Simulation summary

Within HSE06+D3, Hf3ZrS8 (space group R-3m) is found to have a volume of 23.3 Å³ per atom.
Cu2HgZrS2Te2 (space group C2) was studied in hybrid DFT (HSE06), where its volume equals 25.8 Å³ per atom.
Within MACE-MPA-0 (machine-learned potential), titanium copper silver fluoride (TiCuAgF8) (space group P3m1) is found to have a volume of 13.6 Å³ per atom.
Within vdW-DF2, Al2Ga4PSb5 (space group P3m1) (+1.5% uniaxial strain along [1-100]) is found to have a volume of 31.1 Å³ per atom.
Within r2SCAN+rVV10, Ge4Se3Te (space group Pm) (-0.8% uniaxial strain along [010]) is found to have a volume of 24.9 Å³ per atom.
Ca2GeS3 (space group C2/c) was studied in DFT-PBEsol, where its volume equals 21.7 Å³ per atom.
Within PET-OMat-S (machine-learned potential), Ba5In (space group P4/mmm) (+1% uniaxial strain along [100]) is found to have a volume of 56.4 Å³ per atom.
Fe7Ni2 (space group P-3m1) was studied in DFT-PBEsol, where its volume equals 11.1 Å³ per atom.